Within DFT (r2SCAN), CaAlAsO in P6_3mc, No. 186 is found to have an electron density of states mass of 1.2 m_e, an effective density of conduction states at 300 K of 3.2e+19 per cm³, a distance to the next conduction band of 0.21 eV, a hole mass of 0.67 m_e, a hole density of states mass of 1.6 m_e and an effective density of valence states at 300 K of 4.9e+19 per cm³.

Gd2H4Te in R-3m was studied in DFT (r2SCAN), where its electron density of states mass equals 3.1 m_e, its effective density of conduction states at 300 K equals 1.4e+20 per cm³, its distance to the next conduction band of its spin equals 0.14 eV, its hole mass equals 0.54 m_e, its hole density of states mass equals 1.6 m_e and its effective density of valence states at 300 K equals 5.1e+19 per cm³.

Within r²SCAN+rVV10, Mo2SeS3 in P3m1, No. 156 is found to have an electron density of states mass of 2.0 m_e, an effective density of conduction states at 300 K of 7.3e+19 per cm³, a distance to the next conduction band of 0.45 eV, a hole mass of 0.86 m_e, a hole density of states mass of 0.85 m_e and an effective density of valence states at 300 K of 2e+19 per cm³.

Fr2AgAlI6 in Fm-3m, No. 225 was studied in r²SCAN+rVV10, where its electron density of states mass equals 0.16 m_e, its effective density of conduction states at 300 K equals 1.5e+18 per cm³, its distance to the next conduction band equals 3.95 eV, its hole mass equals 1.3 m_e, its hole density of states mass equals 4.8 m_e and its effective density of valence states at 300 K equals 2.7e+20 per cm³.

Tl2(SH)Br in P2_1/m, No. 11 was studied in r²SCAN+rVV10, where its electron density of states mass equals 0.52 m_e, its effective density of conduction states at 300 K equals 9.4e+18 per cm³, its distance to the next conduction band equals 0.26 eV, its hole mass equals 0.63 m_e, its hole density of states mass equals 1.2 m_e and its effective density of valence states at 300 K equals 3.4e+19 per cm³.

Within r²SCAN+rVV10, CsNpSe2F in P21/m is found to have an electron density of states mass of 20 m_e, an effective density of conduction states at 300 K of 2.3e+21 per cm³, a distance to the next conduction band of its spin of 0.05 eV, a hole mass of 3.3 m_e, a hole density of states mass of 4.0 m_e and an effective density of valence states at 300 K of 2e+20 per cm³.

Within DFT (r2SCAN), Li4RhTiO6 in C2 is found to have an electron density of states mass of 9.9 m_e, an effective density of conduction states at 300 K of 7.8e+20 per cm³, a distance to the next conduction band of its spin of 2.06 eV, a hole mass of 3.6 m_e, a hole density of states mass of 3.3 m_e and an effective density of valence states at 300 K of 1.5e+20 per cm³.

Within DFT (r2SCAN), Gd3AlO6 in Cmc21 is found to have an electron density of states mass of 2.2 m_e, an effective density of conduction states at 300 K of 8.2e+19 per cm³, a distance to the next conduction band of its spin of 0.19 eV, a hole mass of 2.2 m_e, a hole density of states mass of 3.3 m_e and an effective density of valence states at 300 K of 1.5e+20 per cm³.

Within r²SCAN+U, RaWF6 in C2/m, No. 12 is found to have an electron density of states mass of 19 m_e, an effective density of conduction states at 300 K of 2.1e+21 per cm³, a distance to the next conduction band of its spin of 2.03 eV, a distance to the conduction bottom of the other spin of 1.00 eV, a hole mass of 31 m_e and a hole density of states mass of 23 m_e.

Within r²SCAN+rVV10, C6H7N3O2 in P2_1/c, No. 14 is found to have an electron density of states mass of 12 m_e, an effective density of conduction states at 300 K of 1.1e+21 per cm³, a distance to the next conduction band of 0.00 eV, a hole mass of 3.7 m_e, a hole density of states mass of 5.7 m_e and an effective density of valence states at 300 K of 3.4e+20 per cm³.

Within r²SCAN+U, NiSc2GeO6 in R3, No. 146 is found to have an electron density of states mass of 17 m_e, an effective density of conduction states at 300 K of 1.7e+21 per cm³, a distance to the next conduction band of its spin of 0.08 eV, a hole mass of 7.8 m_e, a hole density of states mass of 18 m_e and an effective density of valence states at 300 K of 1.9e+21 per cm³.

Within r²SCAN+rVV10, Rb2NaGaBi2 in Ibam, No. 72 is found to have an electron density of states mass of 0.096 m_e, an effective density of conduction states at 300 K of 7.4e+17 per cm³, a distance to the next conduction band of 0.20 eV, a hole mass of 0.76 m_e, a hole density of states mass of 2.1 m_e and an effective density of valence states at 300 K of 7.4e+19 per cm³.

Within r²SCAN+rVV10, C6H5BF2O2 in P2_1/c, No. 14 is found to have an electron density of states mass of 4.9 m_e, an effective density of conduction states at 300 K of 2.7e+20 per cm³, a distance to the next conduction band of 0.00 eV, a hole mass of 4.1 m_e, a hole density of states mass of 6.3 m_e and an effective density of valence states at 300 K of 4e+20 per cm³.

AgPbScF6 in P-31c, No. 163 was studied in DFT (r2SCAN), where its electron density of states mass equals 0.79 m_e, its effective density of conduction states at 300 K equals 1.8e+19 per cm³, its distance to the next conduction band equals 0.59 eV, its hole mass equals 22 m_e, its hole density of states mass equals 18 m_e and its effective density of valence states at 300 K equals 1.9e+21 per cm³.

Sn4I7Br in P3m1, No. 156 was studied in r²SCAN+rVV10, where its electron density of states mass equals 0.63 m_e, its effective density of conduction states at 300 K equals 1.2e+19 per cm³, its distance to the next conduction band equals 0.26 eV, its hole mass equals 3.0 m_e, its hole density of states mass equals 1.8 m_e and its effective density of valence states at 300 K equals 6.2e+19 per cm³.

C13H14BN3O in P1, No. 1 was studied in r²SCAN+rVV10, where its electron density of states mass equals 3.8 m_e, its effective density of conduction states at 300 K equals 1.9e+20 per cm³, its distance to the next conduction band equals 0.15 eV, its hole mass equals 36 m_e, its hole density of states mass equals 19 m_e and its effective density of valence states at 300 K equals 2.1e+21 per cm³.

MnGa2Cl8 in C2/m was studied in r²SCAN+U+rVV10, where its electron density of states mass equals 0.66 m_e, its effective density of conduction states at 300 K equals 1.3e+19 per cm³, its distance to the next conduction band of its spin equals 0.35 eV, its hole mass equals 17 m_e, its hole density of states mass equals 11 m_e and its effective density of valence states at 300 K equals 8.7e+20 per cm³.

Within r²SCAN+rVV10, C32H30Si2 in P-1, No. 2 is found to have an electron density of states mass of 3.2 m_e, an effective density of conduction states at 300 K of 1.4e+20 per cm³, a distance to the next conduction band of 1.74 eV, a hole mass of 11 m_e, a hole density of states mass of 7.3 m_e and an effective density of valence states at 300 K of 4.9e+20 per cm³.

Within DFT (r2SCAN), Cs3NaRe6(CN)6S8 in Pmna, No. 53 is found to have an electron density of states mass of 6.2 m_e, an effective density of conduction states at 300 K of 3.9e+20 per cm³, a distance to the next conduction band of 0.00 eV, a hole mass of 26 m_e, a hole density of states mass of 12 m_e and an effective density of valence states at 300 K of 1.1e+21 per cm³.

Within r²SCAN+U, KMnScF6 in P-31c, No. 163 is found to have an electron density of states mass of 0.48 m_e, an effective density of conduction states at 300 K of 8.2e+18 per cm³, a distance to the next conduction band of its spin of 0.22 eV, a distance to the conduction bottom of the other spin of 0.34 eV, a hole mass of 38 m_e and a hole density of states mass of 20 m_e.

KCuHfSe2S in Cmcm was studied in DFT (r2SCAN), where its electron density of states mass equals 1.5 m_e, its effective density of conduction states at 300 K equals 4.6e+19 per cm³, its distance to the next conduction band equals 0.01 eV, its hole mass equals 0.57 m_e, its hole density of states mass equals 0.97 m_e and its effective density of valence states at 300 K equals 2.4e+19 per cm³.

SrPd2F8 in C2/m was studied in DFT (r2SCAN), where its electron density of states mass equals 13 m_e, its effective density of conduction states at 300 K equals 1.2e+21 per cm³, its distance to the next conduction band of its spin equals 0.01 eV, its hole mass equals 2.5 m_e, its hole density of states mass equals 12 m_e and its effective density of valence states at 300 K equals 1e+21 per cm³.

RbPuBr6 in C2/m was studied in r²SCAN+rVV10, where its electron density of states mass equals 3.9 m_e, its effective density of conduction states at 300 K equals 1.9e+20 per cm³, its distance to the next conduction band of its spin equals 0.28 eV, its hole mass equals 1.3 m_e, its hole density of states mass equals 1.2 m_e and its effective density of valence states at 300 K equals 3.1e+19 per cm³.

CrSbO4 in I41md was studied in r²SCAN+U, where its electron density of states mass equals 0.39 m_e, its effective density of conduction states at 300 K equals 6e+18 per cm³, its distance to the next conduction band of its spin equals 1.57 eV, its hole mass equals 3.0 m_e, its hole density of states mass equals 3.1 m_e and its effective density of valence states at 300 K equals 1.3e+20 per cm³.

BaCu(PO4)F in P2_12_12_1, No. 19 was studied in DFT (r2SCAN), where its electron density of states mass equals 15 m_e, its effective density of conduction states at 300 K equals 1.4e+21 per cm³, its distance to the next conduction band of its spin equals 0.00 eV, its distance to the conduction bottom of the other spin equals 3.46 eV, its hole mass equals 2.9 m_e and its hole density of states mass equals 7.4 m_e.

Within r²SCAN+rVV10, Pb(NH3)2Br2 in C2/m, No. 12 is found to have an electron density of states mass of 1.5 m_e, an effective density of conduction states at 300 K of 4.4e+19 per cm³, a distance to the next conduction band of 1.10 eV, a hole mass of 2.5 m_e, a hole density of states mass of 5.4 m_e and an effective density of valence states at 300 K of 3.2e+20 per cm³.

calcium cyanate in R3c, No. 161 was studied in DFT (r2SCAN), where its electron density of states mass equals 9.2 m_e, its effective density of conduction states at 300 K equals 7e+20 per cm³, its distance to the next conduction band equals 0.00 eV, its hole mass equals 3.6 m_e, its hole density of states mass equals 9.6 m_e and its effective density of valence states at 300 K equals 7.5e+20 per cm³.

Within DFT (r2SCAN), SrPuN2 in R-3m, No. 166 is found to have an electron density of states mass of 0.95 m_e, an effective density of conduction states at 300 K of 2.3e+19 per cm³, a distance to the next conduction band of its spin of 0.23 eV, a distance to the conduction bottom of the other spin of 0.44 eV, a hole mass of 1.1 m_e and a hole density of states mass of 1.9 m_e.

Within DFT (r2SCAN), Ti2Pt2GeSi in Pm is found to have an electron density of states mass of 1.0 m_e, an effective density of conduction states at 300 K of 2.7e+19 per cm³, a distance to the next conduction band of 0.02 eV, a hole mass of 1.2 m_e, a hole density of states mass of 4.3 m_e and an effective density of valence states at 300 K of 2.3e+20 per cm³.

NaCuSe2 in Pnnm was studied in DFT (r2SCAN), where its electron density of states mass equals 4.4 m_e, its effective density of conduction states at 300 K equals 2.3e+20 per cm³, its distance to the next conduction band equals 0.00 eV, its hole mass equals 1.6 m_e, its hole density of states mass equals 2.6 m_e and its effective density of valence states at 300 K equals 1.1e+20 per cm³.

Within r²SCAN+U+rVV10, Na3Tl3CrBr8 in C2/m, No. 12 is found to have an electron density of states mass of 2.8 m_e, an effective density of conduction states at 300 K of 1.2e+20 per cm³, a distance to the next conduction band of its spin of 1.18 eV, a distance to the conduction bottom of the other spin of 0.87 eV, a hole mass of 6.4 m_e and a hole density of states mass of 3.3 m_e.

RbTl2MnCl5 in I4/mcm, No. 140 was studied in r²SCAN+U+rVV10, where its electron density of states mass equals 0.99 m_e, its effective density of conduction states at 300 K equals 2.5e+19 per cm³, its distance to the next conduction band of its spin equals 0.35 eV, its hole mass equals 1.0 m_e, its hole density of states mass equals 3.5 m_e and its effective density of valence states at 300 K equals 1.6e+20 per cm³.